First-principles data

With GFN1-xTB (tight binding), we obtain for Ga₅AlN₆ in P3m1 (+2.4% (0001) biaxial strain, out-of-plane dimension fixed) an energy difference ΔE with respect to the unstrained lattice of 10.38 meV atom⁻¹ and a mean in-plane stress (negative in compression) of 5.044 GPa. Calculations on Zn8S2Se3Te3 in Pm (-4.5% biaxial strain in the (001) plane) with GGA-PBE yield a mean atomic volume of 23 A^3/atom. Calculations on RuCoB₂ in I-4m2 with PET-OMat-S (machine-learned potential) yield a Voigt–Reuss–Hill shear modulus of 84.02 GPa, a VRH-averaged elastic modulus E of 228.2 GPa, an elastic stiffness constant C11 of 363.9 GPa, an elastic stiffness constant C12 of 218.8 GPa, an elastic stiffness constant C13 of 234.6 GPa and an elastic stiffness constant C33 of 312.2 GPa. Calculations on In₃Ga₂Al₂P₇ in R3m ((10-10) in-plane biaxial strain of +1.2%) with LDA yield a directionally averaged hole effective mass (harmonic mean) of 0.210 m₀, an energy difference ΔE with respect to the unstrained lattice of 2.940 meV atom⁻¹ and a mean in-plane stress (negative in compression) of 1.819 GPa. With GGA-PBEsol, we obtain for ordered ZnSe₀.₅S₀.₅ in P-4m2 a mean atomic volume of 21 A^3/atom. Calculations on HfZrN2 in P4mm (-1% biaxial strain in the (001) plane) with GGA-PBEsol yield a mean atomic volume of 11 A^3/atom. Calculations on YSeH in P-6m2 ((0001) in-plane biaxial strain of +1%) with mBJ+SOC yield a theoretical VBM–CBM gap of 2.2 eV. Calculations on YFeNi₄Se₈ in F-43m (P = 1.5 GPa) with MACE-MPA-0 (machine-learned potential) yield a mean atomic volume of 20 A^3/atom. With GGA-PBEsol, we obtain for TaNbC2 in C2/m (C2/m order) a ρ of 11.27 g/cm³, a mean nearest-neighbor separation of 2.218 Å, a unit cell dimension a of 16.33 Å, a b of 3.140 Å, a unit-cell edge length c of 5.446 Å and an interaxial angle β in the conventional cell of 109.4 deg. With LDA, we obtain for CaMg₂Sb₂ in P-3m1 ((0001) in-plane biaxial strain of -1.5%) an energy difference ΔE with respect to the unstrained lattice of 4.119 meV atom⁻¹ and a mean in-plane stress (negative in compression) of -1.667 GPa. Calculations on Ge₂VSbTe₅ in P3m1 with PBE+D2 yield an average DOS within approximately ±0.2 eV of the Fermi level of 0.443 states/eV per atom, a spin polarization near E_F of 89.91 % and a largest atomic spin magnetic moment of 2.106 μB. Calculations on CdS in R3m (R3m configuration 2 prior to optimization) with PET-OMat-S (machine-learned potential) yield a relative energy E_rel vs. the R3m (form 1) polymorph of 0.22 meV atom⁻¹. With GGA-PBE, we obtain for NaBaTiBiO₆ in F-43m a mean atomic volume of 14 A^3/atom. With LDA, we obtain for Nb₂SnGeO₈ in Cmm2 (remark: doubtful: it includes the strain energy of another functional's geometry) a formation energy per atom of -2.5 eV atom⁻¹. Calculations on Sr₂PbZrO₆ in Fm-3m (P = 2.5 GPa) with SCAN yield a directionally averaged hole effective mass (harmonic mean) of 1.282 m₀. Calculations on Al₃AsSb₂ in P3m1 with GW (G₀W₀@LDA) yield a theoretical minimum direct band gap of 0.774 eV.